DFT results

orthorhombic zirconium niobium carbide ZrNb2C3 (space group Immm), spin-orbit: if heavy; r²SCAN with the coupling to phonons; γ (r2SCAN, with SOC correction if any): 7.46 mJ/(mol K²)
Ti3Ru3P2S (space group P-6), spin-orbit: if heavy; r²SCAN with the coupling to phonons; γ (r2SCAN, with SOC correction if any): 14.06 mJ/(mol K²)